Calculated properties

crystal	space group	system	observed	functional	remark	result
AlB2	P6/mmm	-1% uniaxial strain along [1-100]	-	r2SCAN	-	density of states within about 0.2 eV of the Fermi energy 0.116 states/eV per atom; E_strain 1.613 meV/atom; uniaxial stress (+ tensile, − compressive) -6.203 GPa
hexagonal Ta-Fe-Bi compound Ta₆FeBi₂	P-62m	on the lattice of Ta6FeSb2	-	r2SCAN	-	density of states within about 0.2 eV of the Fermi energy 0.579 states/eV per atom
NbCu4	I4/m	-	-	PBEsol	-	density of states within about 0.2 eV of the Fermi energy 0.655 states/eV per atom; elastic modulus C11 235.5 GPa; elastic modulus C12 161.0 GPa; elastic modulus C13 142.3 GPa; elastic modulus C33 243.1 GPa; elastic modulus C44 49.13 GPa
BaZrPI	R3m	-	-	MS0	doubtful: the average over energy may be far from the value at the Fermi level itself, and can even change the other way	density of states within about 0.2 eV of the Fermi energy 0.318 states/eV per atom
tetragonal zirconium iridium nickel silicide Zr₂IrNi₃Si₄	P-4m2	-	-	MN15-L	-	density of states within about 0.2 eV of the Fermi energy 0.377 states/eV per atom
ZrMoCN	R3m	-	-	LDA	-	density of states within about 0.2 eV of the Fermi energy 0.381 states/eV per atom; mean Fermi velocity ⟨vF⟩ 4.906 10⁵ m/s
Zr4TaC4	I4/m	-	-	HISS+SOC	-	density of states within about 0.2 eV of the Fermi energy 0.356 states/eV per atom
rhombohedral Mg-Ti-Ru compound MgTi₃Ru₄	R-3m	on the lattice of MgTi3Fe4	-	PBEsol	-	density of states within about 0.2 eV of the Fermi energy 0.520 states/eV per atom; polycrystalline shear modulus in the Voigt-Reuss-Hill approximation 131.9 GPa; polycrystalline Young's modulus (Hill) 350.6 GPa; elastic modulus C11 517.1 GPa; elastic modulus C12 247.5 GPa; elastic modulus C13 260.8 GPa
B2 MnPd	-	-	MnPd (P4/mmm): ordered moment 4.4 μB (for Mn, neutron diffraction)	r2SCAN	not the ground state	density of states within about 0.2 eV of the Fermi energy 0.508 states/eV per atom; spin polarization near the Fermi level -46.30 %; maximum spin magnetic moment on a single atom 4.238 μ_B; mL (most magnetic element) 0.000 μ_B
Ni3AuIn2	P6/mmm	-0.8% biaxial strain in the (0001) plane	-	r2SCAN	-	density of states within about 0.2 eV of the Fermi energy 0.772 states/eV per atom; E_strain 1.766 meV/atom; average in-plane normal stress (+ tensile, − compressive) -2.182 GPa
tetragonal cobalt platinum palladium silicide CoPtPdSi₃	P4mm	-	-	LDA	-	density of states within about 0.2 eV of the Fermi energy 0.504 states/eV per atom
monoclinic S₂Se₂SnTi	Cm	-	-	TM	-	density of states within about 0.2 eV of the Fermi energy 0.220 states/eV per atom
cubic ruthenium copper phosphide RuCuP	F-43m	on the lattice of RuPtP	-	SCAN	-	density of states within about 0.2 eV of the Fermi energy 0.528 states/eV per atom; mean Fermi velocity ⟨vF⟩ 5.990 10⁵ m/s
γ''-NbNi₃	I4/mmm	+1% uniaxial strain along [001]	-	PBEsol	-	density of states within about 0.2 eV of the Fermi energy 0.412 states/eV per atom; mean Fermi velocity ⟨vF⟩ 4.063 10⁵ m/s; E_strain 0.765 meV/atom; uniaxial stress (+ tensile, − compressive) 2.234 GPa
monoclinic Fe-Co-Ni compound FeCo₃Ni₃	Cm	-	-	r2SCAN	-	density of states within about 0.2 eV of the Fermi energy 0.899 states/eV per atom; spin polarization near the Fermi level -69.78 %; maximum spin magnetic moment on a single atom 2.904 μ_B
SrPdAs	P-6m2	-	-	HSE06	doubtful: the average over energy may be far from the value at the Fermi level itself, and can even change the other way	density of states within about 0.2 eV of the Fermi energy 0.365 states/eV per atom